First-principles data

formula & system & theory & remark & effective CN in cation plane 4, counted from the surface toward which the polarization points & effective CN in cation plane 5, counted from the surface toward which the polarization points \\
\hline
a free-standing (101) film of 8 cation layers cut from polar orthorhombic (Pca21) ZrO2 & polar axis c, with 1 × (3 O replaced by 2 N) on each face per 37 Å² cell, faces named by its polarization as cut & r2SCAN+rVV10 & not checked against measurements; the film left that phase as it relaxed, and what it became depends on the search & 5.9 & 5.9 \\